{"compound": "monoclinic ordered Sc2Se2.5S0.5", "space_group": "C2/m, no. 12", "method": "DFT-r2SCAN", "elastic stiffness constant C11 [GPa]": 115, "elastic stiffness constant C12 [GPa]": 28.9, "elastic stiffness constant C13 [GPa]": 30.8, "elastic stiffness constant C22 [GPa]": 118, "elastic stiffness constant C23 [GPa]": 24.9, "elastic stiffness constant C33 [GPa]": 75.1}
{"compound": "tetragonal Y2CuAl", "space_group": "P4/mmm, no. 123", "method": "DFT-r2SCAN", "elastic stiffness constant C11 [GPa]": 110, "elastic stiffness constant C12 [GPa]": 41.1, "elastic stiffness constant C13 [GPa]": 53.1, "elastic stiffness constant C33 [GPa]": 111, "elastic stiffness constant C44 [GPa]": 49.5, "elastic stiffness constant C66 [GPa]": 49.3}
{"compound": "triclinic Ca2AlTiSi2O9F", "space_group": "P1, no. 1", "method": "DFT-r2SCAN", "elastic stiffness constant C11 [GPa]": 261, "elastic stiffness constant C12 [GPa]": 94.7, "elastic stiffness constant C13 [GPa]": 86.6, "elastic stiffness constant C22 [GPa]": 264, "elastic stiffness constant C23 [GPa]": 73.1, "elastic stiffness constant C33 [GPa]": 218}
{"compound": "La2Ga3Si", "space_group": "P-6m2", "method": "DFT-r2SCAN", "elastic stiffness constant C11 [GPa]": 168, "elastic stiffness constant C12 [GPa]": 43.4, "elastic stiffness constant C13 [GPa]": 41.6, "elastic stiffness constant C33 [GPa]": 120, "elastic stiffness constant C44 [GPa]": 63.4}
{"compound": "triclinic BaAgF6", "space_group": "P-1, no. 2", "method": "DFT-r2SCAN", "elastic stiffness constant C11 [GPa]": 83.3, "elastic stiffness constant C12 [GPa]": 25.0, "elastic stiffness constant C13 [GPa]": 33.2, "elastic stiffness constant C22 [GPa]": 60.9, "elastic stiffness constant C23 [GPa]": 37.0, "elastic stiffness constant C33 [GPa]": 58.0}
{"compound": "orthorhombic Na2PtO2", "space_group": "Immm, no. 71", "method": "DFT-r2SCAN", "elastic stiffness constant C44 [GPa]": 10.7, "elastic stiffness constant C55 [GPa]": 39.2, "elastic stiffness constant C66 [GPa]": 15.9}
{"compound": "Y3RuI3", "space_group": "P21/m", "method": "r2SCAN+rVV10", "elastic stiffness constant C44 [GPa]": 21.4, "elastic stiffness constant C55 [GPa]": 15.7, "elastic stiffness constant C66 [GPa]": 19.0, "elastic stiffness constant C15 [GPa]": -5.8, "elastic stiffness constant C25 [GPa]": -1.9, "elastic stiffness constant C35 [GPa]": -3.9}
{"compound": "orthorhombic MgAg3Au2", "space_group": "Cmmm, no. 65", "method": "DFT-r2SCAN", "elastic stiffness constant C44 [GPa]": 42.7, "elastic stiffness constant C55 [GPa]": 42.5, "elastic stiffness constant C66 [GPa]": 49.4}
{"compound": "orthorhombic CaZn5Al7", "space_group": "Imm2, no. 44", "method": "DFT-r2SCAN", "elastic stiffness constant C11 [GPa]": 105, "elastic stiffness constant C12 [GPa]": 64.7, "elastic stiffness constant C13 [GPa]": 63.4, "elastic stiffness constant C22 [GPa]": 114, "elastic stiffness constant C23 [GPa]": 59.9, "elastic stiffness constant C33 [GPa]": 110}
{"compound": "monoclinic BiCrO3", "method": "r2SCAN+U", "elastic stiffness constant C11 [GPa]": 253, "elastic stiffness constant C12 [GPa]": 68.2, "elastic stiffness constant C13 [GPa]": 113, "elastic stiffness constant C22 [GPa]": 227, "elastic stiffness constant C23 [GPa]": 80.7, "elastic stiffness constant C33 [GPa]": 273}
{"compound": "orthorhombic CaBi2", "space_group": "Cmcm, no. 63", "method": "r2SCAN+rVV10", "elastic stiffness constant C44 [GPa]": 22.9, "elastic stiffness constant C55 [GPa]": 30.2, "elastic stiffness constant C66 [GPa]": 13.1}
{"compound": "tetragonal La9YMg2", "space_group": "P4/mmm, no. 123", "method": "DFT-r2SCAN", "elastic stiffness constant C11 [GPa]": 42.9, "elastic stiffness constant C12 [GPa]": 16.6, "elastic stiffness constant C13 [GPa]": 20.0, "elastic stiffness constant C33 [GPa]": 43.1, "elastic stiffness constant C44 [GPa]": 22.6, "elastic stiffness constant C66 [GPa]": 22.8}